Calculated properties

PBEsol on r2SCAN geometries gives one impact of a neutral 15 eV Ar atom on reconstructed β-Si₃N₄(0001) surface, free of adsorbates (0° incidence, targeted 0.1 Å from the highest atom, which is N, passing 0.10 Å from N level with the top and 1.47 Å from Si 0.6 Å under the top, 0 K slab, when the force on the projectile peaks) (remark: not checked against measurements; one trajectory, not a mean) a potential energy referenced to the undisturbed surface and a distant projectile of 5.48 eV.